DFT results

| crystal | method | remark | result |
|---|---|---|---|
| rhombohedral CrBr3(0001)/hexagonal MoSe2(0001) interface | r2SCAN+rVV10 | - | work of separation 0.246 J/m²; shortest distance across 3.61 Å; interface dipole 0.138 eV |
| Fm-3m CaS(100) on R-3m CsICl2(11-20) | r2SCAN+rVV10 | - | work of separation 0.291 J/m²; shortest distance across 3.18 Å; interface dipole 0.237 eV |
| cubic NaI(100)/trigonal CaMg2As2(0001) interface | r2SCAN+rVV10 | - | work of separation 0.277 J/m²; shortest distance across 3.08 Å; interface dipole -0.413 eV |
| orthorhombic Zn2PN3(100)/hexagonal GaN(10-10) interface | r2SCAN+rVV10 | - | work of separation 1.55 J/m²; shortest distance across 1.99 Å; interface dipole -0.721 eV |
| cubic MgO(100)/orthorhombic Zn2SnO4(010) [spinel (110)] interface | r2SCAN+rVV10 | - | work of separation 1.32 J/m²; shortest distance across 2.05 Å; interface dipole -1.46 eV |
| tetragonal BaSrTi2O6(100) [perovskite (110)]/cubic PbTe(110) interface | r2SCAN+rVV10 | - | work of separation 0.573 J/m²; shortest distance across 2.43 Å; interface dipole -0.565 eV |
| C2/m Gd3BiO3(100) on P4/nmm BaHfN2(001) | r2SCAN+rVV10 | - | work of separation 1.08 J/m²; shortest distance across 2.30 Å; interface dipole 2.76 eV |
| cubic BaF2(111)/monoclinic GdTaO4(010) interface | r2SCAN+rVV10 | - | work of separation 0.857 J/m²; shortest distance across 2.20 Å; interface dipole -1.09 eV |
| cubic Rh(100)/cubic VIr3(100) interface, fit 3 | r2SCAN+rVV10 | - | work of separation 7.35 J/m²; shortest distance across 2.63 Å; contact potential -0.0944 eV |
| Fm-3m Au(110) on P-4m2 AlGaAs2(100) [zincblende (110)] | r2SCAN+rVV10 | this method failed a lab check: work of separation | work of separation 1.48 J/m² |
| cubic RbCaF3(100)/cubic SnF3(100) interface | r2SCAN+rVV10 | - | work of separation 0.563 J/m²; shortest distance across 2.21 Å; interface dipole -3.22 eV |
| Fm-3m HgF2(110) on I4/mmm SnF4(001), fit 2 | r2SCAN+rVV10 | - | work of separation 0.167 J/m²; shortest distance across 2.68 Å; interface dipole -0.0270 eV |
| cubic SrF2(110)/tetragonal AlInP2(112) [zincblende (110)] interface, fit 2 | r2SCAN+rVV10 | - | work of separation 0.976 J/m²; shortest distance across 1.79 Å; interface dipole -2.66 eV |
| P-3m1 MgCl2(0001) on Fm-3m BaF2(111) | r2SCAN+rVV10 | - | work of separation 0.181 J/m²; shortest distance across 3.07 Å; interface dipole -0.168 eV |
| Pm-3m NiAl(110) on P-3m1 CaI2(0001) | r2SCAN+rVV10 | this method failed a lab check: work of separation | work of separation 0.227 J/m² |
| rhombohedral BaGeF6(01-12)/rhombohedral BaSnF6(01-12) interface, fit 4 | r2SCAN+rVV10 | - | work of separation 1.18 J/m²; shortest distance across 2.73 Å; interface dipole 0.0153 eV |
| cubic LiZnP(110)/cubic BeSe(110) interface | r2SCAN+rVV10 | - | work of separation 0.338 J/m²; shortest distance across 2.14 Å; interface dipole -0.972 eV |
| tetragonal Mo3B2(201)/cubic MgO(100) interface | r2SCAN+rVV10 | this method failed a lab check: work of separation | work of separation 0.846 J/m² |
| P63/mmc Ti(0001) on P-3m1 Ba5Ta4O15(0001) | r2SCAN+rVV10 | this method failed a lab check: work of separation | work of separation 1.90 J/m² |
| cubic NaCl(100)/orthorhombic SrHfO3(010) interface | r2SCAN+rVV10 | - | work of separation 1.16 J/m²; shortest distance across 2.44 Å; interface dipole 0.356 eV |
| cubic LiCl(100)/rhombohedral Sr3P2O8(01-12) interface | r2SCAN+rVV10 | - | work of separation 0.730 J/m²; shortest distance across 1.85 Å; interface dipole 0.677 eV |
| cubic ZnS(111)A/GaSe(0001) (P63/mmc) interface | r2SCAN+rVV10 | - | work of separation 0.376 J/m²; shortest distance across 2.96 Å; interface dipole 0.603 eV |
| TiO2(100) (P42/mnm)/cubic AlAs(100) interface | r2SCAN+rVV10 | - | work of separation 0.967 J/m²; shortest distance across 1.77 Å; interface dipole -0.0255 eV |
| P4/nmm LaOF(100) on R-3m LaSb5O12(10-14) | r2SCAN+rVV10 | - | work of separation 1.35 J/m²; shortest distance across 1.95 Å; interface dipole -1.92 eV |